Simulation summary

Compound & Space group & System & Method & Remark & Result \\
\hline
P42/nmc-phase Hf$_{0.5}$Zr$_{0.5}$O$_{2}$ whose cation sites are 3.12% Co and whose O sites are 1.56% vacant, the vacancies compensating the dopant & - & zero stress, one Zr$_{16}$Hf$_{15}$CoO$_{63}$ special quasirandom structure (SQS) & DFT (PBEsol) & the same calculation in r2SCAN+rVV10 missed its lab check & relative energy with respect to the ferroelectric Pca2_1 phase 35.5 meV per formula unit \\
Sc-substituted wurtzite GaN (50% cation-site substitution) & - & (0001) film, -1% epitaxial strain, one Ga$_{24}$Sc$_{24}$N$_{48}$ SQS supercell & DFT-LDA & not checked against measurements & static dielectric constant perpendicular to c at fixed strain 11.31; ε$_{33}$^S (static) 15.19 \\
α-quartz SiO2 & P3221 & Fe on Si's site, in its lowest form at each charge & HSEsol & not checked against measurements & relaxation volume for q = +1, E$_{F}$ at the VBM -5.6 Å3; relaxation volume ΔV$_{rel}$ of the +1 charge state, Fermi energy at the conduction band edge 11.1 Å3 \\
Si at the Σ11 (113)[1-10] STGB in bcc Mo & - & solute replacing Mo at 1.1 Å from the GB plane, coverage of 1 atom per 0.99 nm² & r2SCAN meta-GGA & this method missed its lab check & solute segregation energy, referenced to a substitutional site in bulk Mo (negative values favour segregation) -0.57 eV \\
interstitial F in amorphous In-Ga oxide (In:Ga = 3:1) & - & at a site where it rests at charge -1 as a fluoride ion, with F bonded to In at 2.12 Å, In at 2.21 Å, Fermi level at the conduction band minimum, against ½F2 & r2SCAN meta-GGA & a learned potential made the glass; not checked against measurements; one site in one model & formation energy at charge -1 -2.80 eV \\
amorphous InGaZnO4 of low density (5.24 g/cm³) & - & O atom (bonded to 1 In, 1 Ga and 1 Zn; 3.74 Å from the defect) at interstitial H (charge +1; as a hydroxyl; nearest metals Zn at 2.6 Å, In at 2.6 Å, In at 2.7 Å, Zn at 2.9 Å and Zn at 3.1 Å) & LAK on r²SCAN geometries & such values missed their lab check; a learned potential made the glass & C_Q (e²qQ/h) of ¹⁷O 5.16 MHz \\
wurtzite GaN & P63mc & Sn on Ga's site next to a vacancy of Ga, net spin 1 μB at charge -1 and 0 μB at charge -2 & HISS & such barriers missed their lab check, and real ones can be far lower & electron capture barrier E$_{b}$ (classical, CCD, initial charge state q = -1) 0.30 eV; E$_{b}$ (Marcus), electron capture, q = -1 0.33 eV; Marcus hole-capture barrier, q = -2 0.92 eV \\
orthorhombic Ni$_{4}$B$_{3}$ (nickel boride) & Pnma, no. 62 & - & RPBE//rev-vdW-DF2 & not checked against measurements & formation enthalpy at 298 K including harmonic vibrational contributions -0.278 eV atom⁻¹ \\
fluorinated ZnO(10-10) (wurtzite, rearranged, with F) + 6.0 adsorbed HF per nm² & - & surface unit cell of 1.34 nm² & r²SCAN+rVV10 & a rebuilt layer, which a real surface needn't reach; from a provisional projection & mean pre-modification ICOHP of the unbroken back bonds to Zn for a lifted surface O atom that binds 1 added H -1.80 eV; mean post-modification ICOHP of the unbroken back bonds to zinc for a lifted surface oxygen atom bonded to 1 of the added hydrogen atoms -2.12 eV \\
dissociative (e,2e) ionization of gas-phase InCl(OH$_{2}$) to H$_{2}$O⁺ and neutral InCl & - & - & CCSD(T)//ωB97X-D3(BJ) & not checked against measurements & thermochemical threshold E$_{th}$(0 K) 12.88 eV \\
Ga-site Hf with added H close to the a-HfO$_{2}$/a-InGaZnO$_{4}$ interface & - & 2.9 Å deep in a-InGaZnO$_{4}$, measured from interface 1 & HISS & one site in one model; shallow levels aren't counted & Fermi-level-independent charge state in the band gap of amorphous InGaZnO$_{4}$ 2 e \\
V_O defect in the interface region of Al$_{2}$O$_{3}$ on GaN(0001) & - & 2.7 Å into the amorphous Al2O3 from interface 1, the Ga face, (0001), of GaN against Al2O3, total charge +1, reaction: H in the O vacancy → the vacancy + H on a nearby anion & r²SCAN + transition-state theory with a kT/h prefactor & one path at one site in one model; not checked against measurements & log10 of the forward rate constant (s⁻¹) from the ZPE-corrected barrier at 125 °C -13.1; log10 of the forward rate constant (s⁻¹) from the ZPE-corrected barrier at 400 °C -2.3; log10 of the ZPE-corrected reverse rate constant in s⁻¹ at 125 °C 9.0; log10 of the ZPE-corrected reverse rate constant in s⁻¹ at 400 °C 10.8 \\
gaseous Ga(CF3) & - & name: (trifluoromethyl)gallium & ωB97M-V//ωB97X-D3(BJ) & not checked against measurements & adiabatic ionization energy 8.52 eV; vertical electron affinity EA_v 0.48 eV; adiabatic electron affinity (EA_a) 0.58 eV; vertical electron detachment energy of the anion 0.63 eV \\
rhombohedral LiTaO$_{3}$ (lithium tantalum oxide) & R3c, no. 161 & LiNbO$_{3}$-type phase, stretched in the [2-1-13] direction under uniaxial stress conditions & r2SCAN meta-GGA & - & small-strain Young's modulus 243 GPa \\
monoclinic HfO$_{2}$ & - & Nb$_{\mathrm{Hf}}$–v$_{\mathrm{O}}$ complex, O site surrounded by 4 Hf atoms averaging 2.20 Å away, m$_{tot}$(q = +1) = 0 μB, m$_{tot}$(q = 0) = 1 μB & DD-r²SCAN & - & ΔQ (+1/0) 1.83 amu^½ Å; maximum atomic displacement between charge states +1 and 0 0.11 Å \\
monolayer GeS (SnS type) & - & at -2% strain along the zigzag axis with the other axis held, in a form with the cell's two metals shifted opposite ways, on the polar form's lattice & r²SCAN+rVV10 & not checked against measurements; the gap closes away from the polar form, so it's sensitive to the k-mesh & relative energy (polar phase set to zero) 261.48 meV per 4-atom cell \\
(Al_Zr, V_O) defect pair at the 180° domain wall parallel to (010) in the polar orthorhombic Pca2₁ phase of ZrO$_{2}$ & - & X$_{2}$^- mode changes sign across the DW, polar layers unshifted (locally Pbca), q = +1, pair at (0, 0, 0) and (0.25, -0.25, 0.25) in the nonpolar reference cell, O_3c site, 1 pair/54 Å² of DW, DW motion by O shifts across the cation plane & HSE06 on r²SCAN+rVV10 geometries & not checked against measurements & clean-wall barrier for an equal wall area 0.768 eV \\
Br in place of one Si atom in the top plane of the Mo/Si-terminated tetragonal MoSi2(110) surface & - & Br relaxes off the site & rev-vdW-DF2 & - & vertical position of Br above the clean surface's outermost atoms 1.81 Å; distance of Br from the ideal lattice position 2.14 Å; r(Br–nearest Si) 2.55 Å; r(Br–nearest Mo) 2.91 Å; Bader net atomic charge Q(Br) -0.54 e; largest shift in a host atom's position 0.25 Å \\
gas-phase reaction SiH$_{3}$N(CH$_{3}$)$_{2}$ + Al(CH$_{3}$)$_{3}$ → SiH$_{2}$(CH$_{3}$)(N(CH$_{3}$)$_{2}$) + AlH(CH$_{3}$)$_{2}$ & - & - & transition-state theory with Eckart tunneling on PBE0-D3(BJ)//ωB97X-D3(BJ) & not checked against measurements & log₁₀[k$_{∞}$(100 °C)/(cm³ molec⁻¹ s⁻¹)] -21.9; log₁₀[k$_{∞}$(200 °C)/(cm³ molec⁻¹ s⁻¹)] -20.6; log₁₀[k$_{∞}$(300 °C)/(cm³ molec⁻¹ s⁻¹)] -19.8; log₁₀[k$_{∞}$(400 °C)/(cm³ molec⁻¹ s⁻¹)] -19.1 \\
O_i in amorphous Ga$_{2}$O$_{3}$ & - & site-averaged & DD-PBE0 & a learned potential made the glass; not checked against measurements, and a related check on crystals missed & (−2/0) level's depth below the conduction band minimum 2.19 eV; (−2/0) level relative to the valence band maximum 2.67 eV \\
cubic Ta & Im-3m, no. 229 & N diffusing interstitially, path: the lowest for long-range travel & r2SCAN meta-GGA & the same calculation in PBEsol missed its lab check & lowest principal component of the activation elastic dipole tensor, transition state minus the orientation average of the ground state (positive if the crystal expands) 0.4 eV; intermediate principal value of the saddle-point elastic dipole tensor relative to the orientation-averaged ground state (positive = expansive) 4.7 eV; highest principal value of the activation elastic dipole tensor (saddle point minus orientation-averaged ground state, positive for expansion) 4.7 eV \\
gaseous Co(MeCp)(CO)2 & - & - & PBE0-D3(BJ) & - & total dipole moment 2.86 D; highest occupied molecular orbital eigenvalue, ε$_{HOMO}$ -6.00 eV; calculated HOMO-LUMO energy gap 5.15 eV; ZPVE 341.6 kJ/mol; absolute entropy at 298 K (standard state) 431 J/(mol K); harmonic wavenumber of the strongest infrared band 2131 1/cm \\
Rh & Fm-3m & Au on Rh's site & RPBE & the same calculation in PBEsol missed its lab check & trace of the relaxation volume tensor 3.9 Å3; slope of the defect formation energy versus biaxial strain in the (111) plane (tensile positive) -86 meV/%; ∂E$_{form}$/∂ε for [100] uniaxial loading with free lateral relaxation, tensile strain positive -23 meV/% \\
a 4-layer stack of H-MoTe2 in AbA BcB AbA BaB stacking & - & sites lettered from the bottom, anions in capitals & r²SCAN+rVV10 & not checked against measurements & valence band maximum at the Γ point with respect to the top-surface vacuum level -4.974 eV; contribution of layer 1 from the bottom to the valence band maximum 11 %; contribution of layer 2 from the bottom to the valence band maximum 46 %; contribution of layer 3 from the bottom to the valence band maximum 35 %; contribution of layer 4 from the bottom to the valence band maximum 7 %; CBM at 0.60 of Γ→K vs. vacuum (top surface) -3.963 eV \\
tetragonal Al-Zr compound Al$_{3}$Zr & I4/mmm, no. 139 & v$_{\mathrm{Al}}$, Al site (4c) in the ZrAl3-type structure & PBEsol + defect scattering theory & not checked against measurements & Δρ$_{0}$,avg/c in the dilute limit 19.2 μΩ cm per at.% \\
clean Cu(111) surface & - & F atom (in FN; bonded to N) of reacted NF3 (split into FN (on Cu) and 2 × F (on Cu)), adsorbed at an areal density of 1.14/nm² & r²SCAN ΔSCF on r²SCAN+rVV10 geometries & not checked against measurements; other products may be lower & chemical shift of the fluorine 1s binding energy relative to fluorine bonded to nitrogen in NF$_{3}$ vapour, corrected by adding the work function of the adsorbate-free surface -5.78 eV; initial-state part of BE(F 1s) + Φ(adsorbate-free surface) − BE(1s of N-bonded F in NF$_{3}$ gas) -1.77 eV; final-state contribution to the F 1s core-level shift relative to F bonded to N in gas-phase NF$_{3}$, with the work function of the adsorbate-free surface added -4.01 eV \\
aqueous-phase reaction of H2O with GeH$_{2}$(GeH$_{3}$)-GeH$_{3}$ (Ge cluster model) that breaks the Ge-Ge bond & - & adduct-free direct route in pure H₂O, 3 explicit waters in addition to the reactants & ωB97M-V/C-PCM//B3LYP-D4 & this method missed its lab check; no saddle was found, so a constrained structure stands in for it & Gibbs energy at 25 °C of transition state 1 (Ge–O formation with Ge–Ge scission) with respect to the infinitely separated reactants 192.1 kJ/mol \\
an O vacancy near the interface of amorphous HfO2 on monolayer WS2 & - & 3.2 Å into the amorphous HfO2 from interface 1, at a site bonded to 3 Hf & HISS & one site in one model; a lower structure may be missing; the same calculation in HSE06 missed its lab check & E(+2/+1) − E$_{v}$, 1L-WS$_{2}$ 1.76 eV \\
single F-for-O substitution in an amorphous oxide with cation composition In:Ga:Zn = 1:1:2 & - & O site, original bond lengths 1.83 Å (Ga) and 1.95, 1.97, 2.05 Å (Zn) & r2SCAN meta-GGA & a learned potential made the glass; not checked against measurements; one site in one model & (−1/+1) level's depth below the conduction band minimum -0.85 eV \\
gas-phase dissociation Si(NEtMe)(OMe)3 → Si(NEtMe)(OMe)2 + OCH3 & - & - & ωB97M-V//ωB97X-D3(BJ) & not checked against measurements & bond dissociation energy (BDE) at 0 K 5.30 eV \\
B3-type AlN with cation-site occupancies of 4.17% Ca and 4.17% Si & - & zero stress, one Al$_{44}$Ca$_{2}$Si$_{2}$N$_{48}$ special quasirandom structure (SQS) & r²SCAN+rVV10 & - & effective number of nearest neighbors of N 3.9; average bond length l$_{av}$ of N 1.888 Å \\
step Al(CH$_{3}$CH(CH$_{2}$)CH$_{3}$)L* → AlL* + CH$_{3}$CH(CH$_{2}$)CH$_{3}$* (L = N,N'-dimethylacetamidinate) on Al/Rh-terminated RhAl(110) & - & Me-amd: N,N'-dimethylacetamidinate & harmonic transition-state theory on RPBE//rev-vdW-DF2 & - & log10(k$_{f}$/s⁻¹) at 200 °C 9.8; log10(k$_{f}$/s⁻¹) at 300 °C 10.6; log10(k$_{f}$/s⁻¹) at 400 °C 11.1; log10(k$_{rev}$/s⁻¹) at 300 °C, per site at unit coverages 5.9 \\